DFT results

Compound & Symmetry & System & Method & Remark & Result & observed \\
\hline
ordered Bi₂S₁.₅Se₁.₅ & Pm, No. 6 & two-dimensional (2D) nanosheet, layer number N = 1 & LDA & - & electron affinity χ 4.66 eV & - \\
MnBi2Se2Te2 & R3m & - & MACE-MPA-0+D3(BJ) (machine-learned potential) & without LO-TO splitting & highest-frequency Γ mode without LO–TO splitting 180 1/cm & - \\
rocksalt AgBr(001) surface & - & 5.8 Å thick & PBE+D3(BJ) & - & calculated energy gap 1.26 eV & bulk AgBr (Fm-3m): band gap = 2.71 eV (indirect) \\
GeSiO4 & P-421m & (100) surface, 4.4 Å film & GGA-PBE & - & calculated smallest direct gap 3.807 eV & - \\
La2GaAlO6 & I4/m & (100) surface, 10.8 Å film & HSE06@PBE & - & calculated smallest direct gap 5.040 eV & - \\
AgMg & R3̄m, No. 166 & - & PET-MAD-S 1.6 (machine-learned potential) & - & stiffness matrix element C44 22.90 GPa; polycrystalline Poisson's ratio ν (Hill average) 0.349; polycrystalline longitudinal sound velocity 3.638 km s⁻¹; polycrystalline shear wave velocity 1.754 km s⁻¹; θ_D from elastic constants 220.9 K & - \\
ordered W₀.₈Mo₀.₂(100) surface & C2/m, No. 12 & 6.4 Å thick & GGA-PBEsol & - & workfunction 4.46 eV & - \\
ordered ZrS₁.₅Te₀.₅ & P3m1, No. 156 & Cl substitutional on S (Cl_S) (site 1 of 3), +3% biaxial strain in the (0001) plane (indexed on the ordered cell), 1 in 12 & r²SCAN & doubtful: the average over energy may be far from the value at the Fermi level itself, and can even change the other way & near-Fermi-level density of states (DOS, window half-width ≈ 0.4 eV) 0.397 states/eV per atom & - \\
InP(110) surface & - & 16.6 Å thick & GGA-PBEsol & - & calculated smallest direct gap 0.970 eV & bulk InP (F-43m): band gap = 1.35 eV (300 K) \\
InSc₄YN₆ & Cm, No. 8 & - & r²SCAN & - & lattice parameter a 16.82 Å; b-axis lattice constant 3.257 Å; c lattice constant 5.638 Å & - \\
ordered In₀.₅Ga₀.₅S & Pmn2₁, No. 31 & - & GGA-PBE & doubtful: it includes the strain energy of another functional's geometry & formation energy from the elements -0.56 eV/atom & - \\
MoReS4 & C2/m & sheet, 2 layers & PBE+D3(BJ) & - & cleavage energy E_cl 0.60 J m⁻² & - \\